Compound; Case; Functional; Remark; Highest filled level relative to the vacuum (on the atom's side) [eV]; Lowest empty level relative to the vacuum (on the atom's side) [eV]
one Nb atom on free-standing monolayer 1H-MoSe2 with a vacancy of one Mo and three of its Se neighbours (cut from the upper face); where it lands from above, in a periodic sheet of 77 atoms; r²SCAN+rVV10; -; -5.32; -4.89
one In atom on free-standing pristine monolayer 1H-MoS2, at 2% biaxial tension; where it lands, in a periodic sheet of 81 atoms; HSE06+rVV10 on r²SCAN+rVV10 geometries; the spin state depends on the k-mesh; -4.47; -4.15
one Hf atom on free-standing monolayer h-BN with a Stone-Wales defect; where it lands from above, in a periodic sheet of 72 atoms; r²SCAN+rVV10; the atom heals the defect; -3.71; -2.75
single Zr atom on free-standing monolayer 1H-MoTe₂ with one Te of the top layer substituted by O; adsorbed from above, 63-atom sheet supercell; r²SCAN+rVV10; the spin state depends on the k-mesh; -4.28; -3.88
one Pb atom on free-standing monolayer 1H-MoS₂ with O substituting both S atoms of one column; adatom binding site, substrate supercell of 81 atoms; r²SCAN+rVV10; -; -4.38; -4.23
free-standing h-BN monolayer with one B vacancy and one Ta adatom, at 4% biaxial tensile strain; adatom binding site, substrate supercell of 71 atoms; r²SCAN+rVV10; -; -3.12; -2.47
one Na adatom on 4% biaxially tensile-strained free-standing monolayer 1H-MoS₂ with two S vacancies, one on each face, as near as they can be; adatom binding site, substrate supercell of 79 atoms; r²SCAN+rVV10; -; -5.18; -4.59
Cr adatom on freestanding pristine 1H-MoS₂ monolayer, biaxially stretched by 4%; adatom binding site, substrate supercell of 81 atoms; HSE06+rVV10 on r²SCAN+rVV10 geometries; the spin state depends on the k-mesh; -4.92; -4.56
single Hf atom on freestanding 1H-WSe₂ monolayer with two adjacent Se vacancies in the top Se layer; adsorbed from above, 79-atom sheet supercell; HSE06+rVV10 on r²SCAN+rVV10 geometries; -; -5.20; -3.72